We ran r2SCAN on Cu$_{2}$Sn$_{3}$Al [No. 42] and found that its calculated VBM–CBM gap is 0.00 eV.
When WMgSrBaO$_{6}$ [No. 216] is calculated with MS1, the calculated VBM–CBM gap is 3.12 eV.
When La$_{4}$N$_{2}$S$_{3}$ [No. 15] (uniaxial strain ∥ [010]: -1.5%) is calculated with HSE06, the calculated VBM–CBM gap is 2.58 eV.
We ran optB86b-vdW on LuLaMgSiO$_{6}$ [No. 146] and found that its calculated VBM–CBM gap is 4.94 eV.
We ran MVS on InTi$_{3}$O [No. 65] and found that its calculated VBM–CBM gap is 0.00 eV.
When 6H-CdI$_{2}$ [No. 156] is calculated with HSE06+D3(BJ), the calculated VBM–CBM gap is 3.17 eV. In experiments on CdI2 (phase not stated), the band gap is 3.48 eV.
We ran HISS on Cu$_{4}$Si [No. 87] and found that its calculated VBM–CBM gap is 0.00 eV.
We ran PBEsol+D3(BJ) on ordered Ba$_{2.5}$Ca$_{0.5}$SiO [No. 44] and found that its calculated VBM–CBM gap is 0.00 eV.